Calculated properties

The (001) surface of YBi$_{2}$Cu$_{2}$O$_{4}$Se$_{2}$ (space group I4/mmm, No. 139) (Se termination above 2 Cu) was studied in r²SCAN, where its work function φ equals 5.86 eV.